We ran PBEsol ΔSCF on r²SCAN+rVV10 geometries on a surface Hf atom (bonded to 6 O, and to N of the adsorbate; 1.1 Å below the adsorbate-free surface's top heavy atom; one of 2 alike) beside the adsorbed product of the step O-H* + Ta(NMe2)5 → O-Ta(NMe2)4* + HNMe2 on hydroxylated monoclinic HfO2(001), with 7.6 bridging OH per nm² (coverage 0.95 per nm²) (remark: its lab check passed, but had no case like this; its calibration, in a metal, may not carry over; the product may have lower forms; less sure for a transition metal in a compound) and found that its Hf 4f7/2 binding energy (referenced to the vacuum level of the adsorbate-free surface, calibrated to one measured line) is 20.79 eV.